Simulation summary

DFT-r2SCAN run on La3Co2Ga3 (C2/m), (001) surface plane, terminated by half a layer of Ga over La finished: tensile surface stress averaged over directions = 1.1 N/m
CCSD(T) embedded in RPA+ run on monoclinic ZrO2, neutral O vacancy (V_O) (on the site with bonds of Zr 2.05, Zr 2.07, Zr 2.16 Å), charge state 0 (remark: this method missed its lab check) finished: formation energy (against half a free O2 molecule) = 6.90 eV
DFT-r2SCAN run on Mg3PdO2(BO3)2 (C2/m), (111) surface, ending in O over half a plane of Mg2B2, 2 O, O and MgPd, from the bulk band edges finished: electron affinity = 5.1 eV
r2SCAN with HSE06 band edges run on ZnGa3ON3 (P1), Al on Zn's site, site 1a at 0.49 0.5 0.5 (remark: further charges may be stable) finished: transition level below conduction band (+1/0) = 0.03 eV